Ge7Si (space group P3m1)
functional: HSE03
computed VBM–CBM gap: 0.4 eV

GaInSeTe (space group No. 187), under uniaxial strain of +3.6% in the [112̄0] direction, other dimensions fixed
functional: PBE+D3
computed VBM–CBM gap: 0.0 eV

gallium monophosphide
functional: DFT-PBEsol
computed VBM–CBM gap: 1.5 eV
experiment: band gap = 2.26 eV (approximate)

Al₃B₅N₈ (space group No. 25), pressurized to 1 GPa
functional: HSE06@PBE
computed VBM–CBM gap: 4.2 eV

Sn₂NiAg₅ (space group No. 25), +4.5% [001]/[010] shear strain
functional: DFT-PBEsol
computed VBM–CBM gap: 0.0 eV

ordered AlP₀.₅Sb₀.₅ (space group No. 115), at the lattice parameters of Al₂AsSb
functional: HSE03
computed VBM–CBM gap: 1.1 eV

ordered Cd₀.₅Zn₀.₅S (space group No. 160)
functional: HSE06@PBE
computed VBM–CBM gap: 2.3 eV

SnAuNi₂ (space group No. 225)
functional: revPBE
computed VBM–CBM gap: 0.0 eV